First-principles data

formula; space group; method; shear modulus [GPa]; Young's modulus [GPa]
CaLaMnWO₆; No. 7; r²SCAN+U; 58.8; 156
In₃Se₂S₂; No. 12; PBEsol; 29; 71
Gd4AsSe3; R-3m; r2SCAN; 45; 114
Lu₃AlO₆; No. 148; r2SCAN; 80; 209
In₆Se₇; No. 11; PBEsol; 20; 51
KNbO(P₂O₇); No. 14; r2SCAN; 19; 49
Cu₃(PO₄)₂; No. 2; r²SCAN+U; 52; 131
RaAg₂MnV₂O₈; No. 147; r²SCAN+U; 32; 85
Sb₂TeCl; No. 166; r²SCAN+rVV10; 13; 33
Mn₃Ta₂O₈; No. 88; r²SCAN+U; 47; 126
MnC₆H₂O₄N₂·2H₂O; No. 2; r2SCAN; 11; 27
ErFeSi; No. 129; r2SCAN; 62; 154
ThScSn; I4/mmm; PBEsol; 34; 90
lisiguangite (BiCuPtS₃); -; r2SCAN; 27; 71
Ac3Mg2Zn9; Immm; r²SCAN+rVV10; 27; 70
Fe₂Co₃Ga; No. 164; PBEsol; 103; 266
ZrFe₄Si₂; No. 58; r2SCAN; 76; 194
Cu₁₁V₆O₂₆; No. 2; r²SCAN+U; 43; 110
ZnAl2GeN4; Pmn21; r²SCAN+rVV10; 117; 294
HfZrC₂; No. 123; r2SCAN; 184; 438
SrAg2GeS4; I222; r2SCAN; 18; 49
MnCoP₂; No. 26; r2SCAN; 127; 302
Cu₃Ag₂; No. 129; r2SCAN; 31; 86
LiCrP₂O₇; No. 4; r²SCAN+U; 55; 133
V₆CrSi; No. 200; r2SCAN; 103; 261
Ti2PtGa; P4/mmm; r2SCAN; 55; 148
SnSi₃; No. 115; r²SCAN+rVV10; 52; 128
MgZnTeSe; No. 160; r²SCAN+rVV10; 19; 50
Ni₂IO₆; No. 58; r²SCAN+U; 65; 167
ScZrGe4; Pmmn; r2SCAN; 72; 175
RbAuPb₂; No. 63; r2SCAN; 11; 29
La₆CoHg₂; No. 38; r2SCAN; 14; 39